Calculated properties

According to r2SCAN+rVV10, the band of the Ga-H stretch of GaH bonded to three N (2 modes per cell) at the reacting site before the step H* + H* → H2(g) (at two neighbouring top atoms (Ga-H and Ga-H); with H on three top atoms in four) on H-covered Al0.25Ga0.75N(0001) (1.0 nm² cell) has a harmonic vibrational frequency of the band's lowest mode of 2003 1/cm and an ω_harm (highest mode of the band) of 2011 1/cm.